Calculated properties

clean RuAl(110), etch step CCl4(g) → CCl3 (on 1 Ru) + Cl (on 1 Ru), where the CCl3 is held only through its Cl, with no bond from its C to the surface (CCl4 breaking its C-Cl bond), A = 1.00 nm² per surface cell; rev-vdW-DF2//r2SCAN+rVV10 (remark: not checked against measurements; its electronic state is in doubt; r2SCAN+rVV10's magnetism here may be an artefact); net energy change ΔE from infinitely separated reactants to the lowest-energy product structure found for the same dissociation (whether or not bonded as in the equation) -2.72 eV